crystal & space group & functional & result \\
\hline
NaAg2TcCl8 & P2/m & r2SCAN+rVV10 & average Bader volume of Na 8.8 Å³; average Bader volume of Ag 18.4 Å³; average Bader volume of Tc 12.3 Å³; average Bader volume of Cl 27.9 Å³ \\
iron indium telluride (FeIn$_2$Te$_4$) & I$\bar{4}$2m, No. 121 & r2SCAN+rVV10 & average Bader volume of Fe 16.8 Å³; average Bader volume of In 24.5 Å³; average Bader volume of Te 42.6 Å³ \\
Ge1 Na2 O5 Sn1 & P4/nmm, No. 129 & r2SCAN meta-GGA & average Bader volume of Na 8.2 Å³; average Bader volume of Sn 12.0 Å³; average Bader volume of Ge 7.7 Å³; average Bader volume of O 16.3 Å³ \\
epsilon-Cu$_{15}$Si$_4$ & - & r2SCAN meta-GGA & average Bader volume of Cu 11.4 Å³; average Bader volume of Si 12.9 Å³ \\
Ba1 O8 Se1 V2 & Pnma, No. 62 & r2SCAN meta-GGA & average Bader volume of Ba 23.9 Å³; average Bader volume of V 7.0 Å³; average Bader volume of Se 15.0 Å³; average Bader volume of O 14.6 Å³ \\
MgNi$_6$Al$_3$ intermetallic & P2$_1$/m, No. 11 & r2SCAN meta-GGA & average Bader volume of Mg 5.2 Å³; average Bader volume of Ni 16.1 Å³; average Bader volume of Al 5.4 Å³ \\
nickel aluminum germanide (Ni$_{12}$Al$_3$Ge) & P4/mmm, No. 123 & r2SCAN meta-GGA & average Bader volume of Ni 12.4 Å³; average Bader volume of Al 5.0 Å³; average Bader volume of Ge 12.3 Å³ \\
Cl4 K6 O1 & R$\bar{3}$c, No. 167 & r2SCAN+rVV10 & average Bader volume of K 21.3 Å³; average Bader volume of O 18.6 Å³; average Bader volume of Cl 38.8 Å³ \\
Ca$_8$ZnGa$_2$ intermetallic & C2/m, No. 12 & r2SCAN meta-GGA & average Bader volume of Ca 19.2 Å³; average Bader volume of Zn 67.7 Å³; average Bader volume of Ga 60.2 Å³ \\
thallium plutonium sulfide (Tl$_4$PuS$_4$) & C2/m, No. 12 & r2SCAN+rVV10 & average Bader volume of Tl 30.0 Å³; average Bader volume of Pu 19.0 Å³; average Bader volume of S 27.3 Å³ \\
C22H20Ag2F6N4O6S2 & P-1 & r2SCAN+rVV10 & average Bader volume of F 14.8 Å³ \\
barium rhodium germanide (BaRh$_6$Ge$_4$) & P$\bar{6}$m2, No. 187 & r2SCAN meta-GGA & average Bader volume of Ba 21.5 Å³; average Bader volume of Rh 16.8 Å³; average Bader volume of Ge 13.7 Å³ \\
C$_6$H$_{18}$MnN$_4$Se$_3$Sn & P$\bar{1}$, No. 2 & r2SCAN+rVV10 & average Bader volume of N 12.2 Å³; average Bader volume of H 5.6 Å³; average Bader volume of Mn 12.1 Å³; average Bader volume of Sn 20.7 Å³; average Bader volume of C 7.6 Å³; average Bader volume of Se 37.2 Å³ \\
scandium palladium carbide (Sc$_3$PdC$_4$) & Immm, No. 71 & r2SCAN meta-GGA & average Bader volume of Sc 9.7 Å³; average Bader volume of Pd 16.1 Å³; average Bader volume of C 12.2 Å³ \\
RhIr intermetallic & P4/mmm, No. 123 & r2SCAN meta-GGA & average Bader volume of Rh 13.0 Å³; average Bader volume of Ir 14.9 Å³ \\
Sc$_2$CoNiAl intermetallic & Imm2, No. 44 & r2SCAN meta-GGA & average Bader volume of Sc 11.3 Å³; average Bader volume of Co 22.4 Å³; average Bader volume of Ni 21.6 Å³; average Bader volume of Al 12.5 Å³ \\
C$_8$H$_{12}$F$_6$N$_4$O$_6$S$_2$Zn & P$\bar{1}$, No. 2 & r2SCAN+rVV10 & average Bader volume of F 15.0 Å³ \\
yttrium iridium indium silicide (Y$_2$Ir$_4$InSi$_3$) & P$\bar{4}$m2, No. 115 & r2SCAN meta-GGA & average Bader volume of Y 14.6 Å³; average Bader volume of Ir 23.9 Å³; average Bader volume of In 15.9 Å³; average Bader volume of Si 11.6 Å³ \\
ytterbium zirconium arsenide (YbZrAs$_2$) & R$\bar{3}$m, No. 166 & r2SCAN meta-GGA & average Bader volume of Yb 15.6 Å³; average Bader volume of Zr 14.5 Å³; average Bader volume of As 29.1 Å³ \\
magnesium nickel silicide (MgNiSi) & P4/nmm, No. 129 & r2SCAN meta-GGA & average Bader volume of Mg 6.2 Å³; average Bader volume of Ni 14.5 Å³; average Bader volume of Si 23.9 Å³ \\
Ca$_2$Pd$_5$Zn$_2$Ga intermetallic & P4/mbm, No. 127 & r2SCAN meta-GGA & average Bader volume of Ca 12.8 Å³; average Bader volume of Pd 20.9 Å³; average Bader volume of Zn 12.9 Å³; average Bader volume of Ga 15.1 Å³ \\
Ag2BiInS4 & Pmn21 & r2SCAN+rVV10 & average Bader volume of Ag 22.2 Å³; average Bader volume of Bi 25.9 Å³; average Bader volume of In 18.6 Å³; average Bader volume of S 27.6 Å³ \\
thallium silver sulfide (Tl$_3$AgS$_2$) & C2/m, No. 12 & r2SCAN+rVV10 & average Bader volume of Tl 31.1 Å³; average Bader volume of Ag 20.6 Å³; average Bader volume of S 24.8 Å³ \\
γ-Sn$_3$N$_4$ & - & r2SCAN meta-GGA & average Bader volume of Sn 12.2 Å³; average Bader volume of N 13.9 Å³ \\
hafnium telluride (HfTe$_5$) & Cmcm, No. 63 & r2SCAN+rVV10 & average Bader volume of Hf 14.4 Å³; average Bader volume of Te 36.9 Å³ \\
Pd$_2$PtZn intermetallic & P4/mmm, No. 123 & r2SCAN meta-GGA & average Bader volume of Pd 15.1 Å³; average Bader volume of Pt 17.0 Å³; average Bader volume of Zn 10.6 Å³ \\
calcium lanthanum phosphide (CaLa$_2$P) & R$\bar{3}$m, No. 166 & r2SCAN+rVV10 & average Bader volume of Ca 44.3 Å³; average Bader volume of La 33.8 Å³; average Bader volume of P 30.8 Å³ \\
VRh$_6$Al intermetallic & P4/mmm, No. 123 & r2SCAN meta-GGA & average Bader volume of V 9.1 Å³; average Bader volume of Rh 15.6 Å³; average Bader volume of Al 5.5 Å³ \\
CuFe2I6Br2 & P-1 & r2SCAN+U+rVV10 & average Bader volume of Cu 13.9 Å³; average Bader volume of Fe 13.9 Å³; average Bader volume of I 44.0 Å³; average Bader volume of Br 41.1 Å³ \\
MnNbTe5 & P21/m & r2SCAN+rVV10 & average Bader volume of Mn 12.6 Å³; average Bader volume of Nb 14.9 Å³; average Bader volume of Te 33.5 Å³ \\
MgAu2Zn & P4/mmm & r2SCAN meta-GGA & average Bader volume of Mg 5.4 Å³; average Bader volume of Au 24.0 Å³; average Bader volume of Zn 12.5 Å³ \\
rubidium potassium iridium oxide (Rb$_2$KIrO$_6$) & Fm$\bar{3}$m, No. 225 & r2SCAN meta-GGA & average Bader volume of Rb 25.7 Å³; average Bader volume of K 17.5 Å³; average Bader volume of Ir 9.1 Å³; average Bader volume of O 15.8 Å³ \\